Computed values

When the reaction La* + F* + Hacac(g) → La(acac)* + HF(g) at a top La atom (originally bonded to 9 F) on LaF₃(0001) (1.33 nm² cell) is calculated with rev-vdW-DF2//r²SCAN+rVV10 (remark: not checked against measurements), the reaction energy of the ligand's uptake is 0.06 eV. When silicon-doped wurtzite AlN (6.25% of the cation sites) with 2.08% compensating cation vacancies ((0001) film at +1% biaxial strain, one quasi-random Al44Si3N48 cell, single domain) is calculated with LDA (remark: not checked against measurements), the stiffness tensor element c11 is 367 GPa, the stiffness tensor element c12 is 125 GPa, the stiffness tensor element c13 is 107 GPa, the stiffness tensor element c33 is 329 GPa and the stiffness tensor element c44 is 116 GPa.